Calculations on the plutonium ruthenium carbide PuRu3C in Pm-3m, No. 221 with DFT (r2SCAN) yield a wavelength (dip in reflectance) of 440 nm and a reflectance (dip in reflectance) of 46 %.
With DFT (r2SCAN), we obtain for LaIr3B2 in P6/mmm a wavelength (dip in reflectance) of 430 nm and a reflectance (dip in reflectance) of 42 %.